Simulation summary

When a Ga atom (bonded to 5 O; to 4 O without the defect; 3.79 Å from the defect) at an O vacancy with two H 3.9 and 4.1 Å away (charge 0; as two H on metals; the missing O was bonded to 3 Ga; the metals nearest to the vacant site are Ga at 2.1 Å, Ga at 2.1 Å, Ga at 2.8 Å, Ga at 2.9 Å and Ga at 2.9 Å) in amorphous indium-gallium oxide (1:5 In:Ga) is calculated with LAK on r2SCAN geometries (remark: such values missed their lab check; a learned potential made the glass; includes a lasting rearrangement of the glass), the ⁷¹Ga C_Q is 16.3 MHz.
We ran LAK on r2SCAN geometries on a Ga atom (bonded to 4 O; 3.66 Å from the defect) at an O vacancy (charge 0; the missing O was bonded to 3 Ga; nearest metals Ga at 1.5 Å, Ga at 1.6 Å, Ga at 2.8 Å, Ga at 3.1 Å and Ga at 3.7 Å) in amorphous gallium-zinc oxide (5:1 Ga:Zn) (remark: such values missed their lab check; a learned potential made the glass) and found that its ⁷¹Ga C_Q is 15.9 MHz.
When a Ga atom (bonded to 5 O; 3.15 Å from the defect) at an O vacancy holding one H (charge -1; as H on metal; the missing O was bonded to 1 In and 2 Ga; nearest metals Ga at 1.6 Å, In at 1.7 Å, Ga at 2.1 Å, Ga at 3.2 Å and Ga at 3.8 Å) in amorphous indium-gallium oxide (1:2 In:Ga) is calculated with HSE06 on r2SCAN geometries (remark: such values missed their lab check; a learned potential made the glass; metals trap two of the electrons, and in HSE06 such forms are almost never as stable as charge +1; the sign means little, as η is near 1), the ⁷¹Ga C_Q is 13.9 MHz.
We ran LAK on r2SCAN geometries on a Ga atom (bonded to 4 O; 3.57 Å from the defect) at an O vacancy holding two H (charge +2; as one H on metal and a hydroxyl; the missing O was bonded to 2 Ga and 1 Zn; nearest metals Ga at 1.8 Å, Ga at 1.9 Å, Zn at 2.6 Å, Ga at 2.9 Å and Ga at 3.7 Å) in amorphous In-Ga-Zn oxide (In:Ga:Zn = 1:4:1) (remark: such values missed their lab check; a learned potential made the glass) and found that its ⁷¹Ga C_Q is 19.0 MHz.